gaseous Hf(NMe2)3(OSiH3) (name: tris(dimethylamido)(siloxo)hafnium) was studied in ωB97X-D3(BJ), where its center-to-ligand Hf-N separation equals 2.034 Å, its R_Hf–O equals 1.985 Å, its angle between two Hf–N bonds equals 108 ° and its bond angle ∠(N–Hf–O) equals 111 °.
Within r2SCAN+rVV10, a surface Ga atom (bonded to 4 O, and to 2 O of the adsorbate; 1.9 Å below the adsorbate-free surface's top heavy atom) beside the adsorbed product of the step OH* + AcOH → OAc* + H2O on hydroxyl-terminated beta-Ga2O3 (010) surface carrying 5.8 OH/nm² at terminal sites and 5.8 OH/nm² at bridging sites (coverage 0.73 per nm²) (remark: the product may have lower forms) is found to have a min. Ga-O bond distance of 1.91 Å, a maximum Ga–O bond length of 1.99 Å, a shortest Ga–O bond length to the adsorbate of 2.04 Å and a longest Ga–O(ads) bond length of 2.09 Å.